amorphous Si3N4 with 4.3 NH2 and 4.3 NH per nm², reaction AlH3(NMe3) → AlH3* + NMe3 (AlH3(NMe3) = trihydrido(trimethylamine)aluminium), 1.16 nm² cell, gas at 10 Pa / transition-state theory on r2SCAN+rVV10 (remark: this method missed its lab check on sticking probabilities; its edge-sharing tetrahedra may be unusually reactive; one patch of a glass that a learned potential made; the saddle may be that of another motion; the slab has a lower form) / Arrhenius activation energy at 250 °C, relative to the adsorbed state: 0.41 eV / log10 of the prefactor of the reaction from the adsorbed state in s⁻¹ at 250 °C: 13.8 / log10 of the surface reaction rate constant relative to the adsorbed state, k in s⁻¹, T = 250 °C: 9.8 / log10 k_r (reverse reaction, k_r in s⁻¹) at 250 °C: 10.4 / log10 of the reaction probability at 250 °C: 0.0
bare Cu(111), reaction C4H10O3P* + H2 → BuPO3H2 + H* at a full inhibitor layer of butylphosphonic acid (bound by BuPO3H2 → PC4H10O3* + ½ H2; 5.4 per nm²), 1.48 nm² cell, gas at 10 Pa / transition-state theory on rev-vdW-DF2//r2SCAN+rVV10 (remark: r2SCAN+rVV10 missed its lab check on layers' densities and losses; includes a rearrangement of the surface; other bonds change too; the saddle may be that of another motion; the top comes before the co-reactant splits) / Arrhenius activation energy at 250 °C, relative to the adsorbed state: 1.05 eV / log10 of the surface reaction rate constant relative to the adsorbed state, k in s⁻¹, T = 250 °C: -0.8
amorphous SiO2 with 4.1 OH per nm², reaction [C4H10O3P]* + Mo(CO)6 → [C4H10O3P]Mo(CO)5* + CO at a full inhibitor layer of butylphosphonic acid (bound by BuPO3H2 + OH* → PC4H10O3* + H2O; 3.4 per nm²), less one molecule per cell,, 1.45 nm² cell, gas at 10 Pa / transition-state theory on ωB97M-V//r2SCAN+rVV10 (remark: not checked against measurements; an unconfirmed saddle; one patch of a glass that a learned potential made; the slab has a lower form; with estimated vibrations) / Arrhenius activation energy at 250 °C, relative to the adsorbed state: 1.38 eV / log10 of the surface reaction rate constant relative to the adsorbed state, k in s⁻¹, T = 250 °C: -0.9 / log10 k_r (reverse reaction, k_r in s⁻¹) at 250 °C: 5.9 / log10 of the reaction probability at 250 °C: -8.8
bare (0001) face of ruthenium, reaction Ru(EtCp)2 → C14H17Ru* + H* (by C-H scission; Ru(EtCp)2 = bis(ethylcyclopentadienyl)ruthenium) at a full inhibitor layer of butanoic acid (bound by nPrCOOH → C4H7O2* + ½ H2; 6.3 per nm²), in-plane cell area 1.57 nm², pressure of the gas 10 Pa / transition-state theory on rev-vdW-DF2//r2SCAN+rVV10 (remark: not checked against measurements; a structure isn't fully relaxed; from a constrained structure, not a true saddle; the inhibitors move aside, over an unknown barrier; with estimated vibrations) / Arrhenius activation energy at 250 °C, relative to the adsorbed state: 4.27 eV / log10 of the surface reaction rate constant relative to the adsorbed state, k in s⁻¹, T = 250 °C: -28.3 / log10 of the reaction probability at 250 °C: -42.8